DFT results

amorphous InGaZnO4 quenched at 270 K/ps, O atom (bonded to 1 In, 1 Ga and 1 Zn at 1.81 to 2.16 Å), quenched structure 5, no defects by HSE06 on r2SCAN geometries (remark: such values missed their lab check; a learned potential made the glass; the sign means little, as η is near 1) -> electric quadrupole coupling constant C_Q of the O-17 nucleus 4.28 MHz